## LuNi4B (space group P6/mmm), r2SCAN structure
r²SCAN + Boltzmann transport with a constant mean free path results
remark: this method missed its lab check; a component's sign depends on the scattering that is assumed; the bands' parts of the mean Hall coefficient nearly cancel, so unequal scattering could change even its sign; so anisotropic that a polycrystal's value can lie far from the mean
weak-field ordinary Hall coefficient at 295 K with the magnetic field along the a axis: -0.370 ×10⁻¹⁰ m³/C
295 K low-field ordinary Hall coefficient (B along c, electrons negative, holes positive): 1.25 ×10⁻¹⁰ m³/C
ordinary RH at 295 K (low-field limit, directional average, negative if electron-like): 0.170 ×10⁻¹⁰ m³/C

## hexagonal ScCd3 (space group P63/mmc, No. 194), r2SCAN structure
LAK + Boltzmann transport with a constant mean free path results
remark: the same calculation in r2SCAN missed its lab check; the mean Hall coefficient's sign depends on the scattering that is assumed
weak-field ordinary Hall coefficient at 295 K with the magnetic field along the a axis: -1.50 ×10⁻¹⁰ m³/C
295 K low-field ordinary Hall coefficient (B along c, electrons negative, holes positive): 6.95 ×10⁻¹⁰ m³/C
ordinary RH at 295 K (low-field limit, directional average, negative if electron-like): 1.32 ×10⁻¹⁰ m³/C